Within r²SCAN, Nb4TaB6 (Cmmm, orthorhombic) is found to have a color coordinate L* of 77, an a* coordinate in CIELAB color space of 1, a CIE b* of 4 and a CIELAB chroma C* of 4.

Within r²SCAN, SnIr2LaSb (P4/nmm, tetragonal) is found to have a N(E_F) of 0.38 per eV per atom.

In2Ag2Te3S (C2, monoclinic) was studied in r2SCAN+rVV10, where its average electron effective mass equals 0.09 m_e.

WO3 (P21/c) was studied in r²SCAN, where its elastic stiffness C11 equals 167 GPa, its elastic stiffness C12 equals 7.0 GPa, its elastic stiffness C13 equals 52.2 GPa, its elastic stiffness C22 equals 93.4 GPa, its elastic stiffness C23 equals 6.7 GPa and its elastic stiffness C33 equals 93.2 GPa.

Within r²SCAN, potassium permanganate (KMnO4) (Pnma, orthorhombic) is found to have a theoretical E_g of 2.26 eV.

Within r2SCAN+U, FeRb3F6 (Fm-3m, cubic) is found to have a Rb 4p orbital occupancy per atom of 6.0, a mean energy of the filled rubidium 4p states measured from the valence band edge of -8.18 eV, a Fe 3d orbital occupancy per atom of 5.5, a mean energy of the filled iron 3d states measured from the valence band edge of -4.87 eV, a F 2p orbital occupancy per atom of 5.8 and a mean energy of the filled fluorine 2p states measured from the valence band edge of -1.93 eV.

Within r2SCAN+rVV10, Ba4GaSb4 (P42/nmc) is found to have a worst-axis ρ_0λ of 48.4 ×10⁻¹⁶ Ω m².

Within r2SCAN shifted to the HSE06 gap+SOC, RbTl3Cl4 (Cmmm) is found to have a static index of refraction (electronic only) of 1.97, an ε_∞ of 3.88, an index of refraction at 589 nm of 2.05, an optical birefringence (λ → ∞) of 0.003, a birefringence value (Δn) at λ = 589 nm of 0.003 and an Abbe number of 15.

Au2Ba3 (R-3c, rhombohedral) was studied in r²SCAN, where its N(E_F) equals 0.64 per eV per atom.

Within r2SCAN+rVV10, Sr3In2Cl8 (C2/m) is found to have a zz component of the In electric-field-gradient tensor in its principal axis system of -0.91 ×10²¹ V/m², a η of the EFG at In of 0.65, a size of the In NMR quadrupolar coupling C_Q of 17.0 MHz and a highest NQR transition frequency for In of 2.74 MHz.

layered perovskite rubidium tetrafluoromanganate(II) was studied in HSE, where its theoretical E_g equals 4.94 eV.

Within r²SCAN, PdMg2Ca (Cmcm, orthorhombic) is found to have a worst-axis ρ_0λ of 17.7 ×10⁻¹⁶ Ω m².

MnCeKTe3 (Cmcm, orthorhombic) was studied in r2SCAN+rVV10, where its theoretical E_g equals 0.98 eV.

YLa3Te6 (P2_1/c, monoclinic) was studied in r2SCAN+rVV10, where its Te 5p orbital occupancy per atom equals 4.6 and its mean energy of the filled tellurium 5p states measured from the valence band edge equals -1.92 eV.

Within r2SCAN+rVV10 shifted to the HSE06 gap, Ba4Te2SeS (P2/m, monoclinic) is found to have a static index of refraction (electronic only) of 2.26, an ε_∞ of 5.12, an index of refraction at 589 nm of 2.44, an optical birefringence (λ → ∞) of 0.008, a birefringence value (Δn) at λ = 589 nm of 0.003 and an E_onset (direct absorption, α = 1/μm) of 2.69 eV.

Within r²SCAN, InIrSr2C (P4/mmm, tetragonal) is found to have a N_4d(E_F) of Sr in states/(eV·Sr atom) of 0.30, a N_5d(E_F) of Ir in states/(eV·Ir atom) of 0.30, a N_5s(E_F) of In in states/(eV·In atom) of 0.028, a N_5p(E_F) of In in states/(eV·In atom) of 0.72 and a N_2p(E_F) of C in states/(eV·C atom) of 0.19.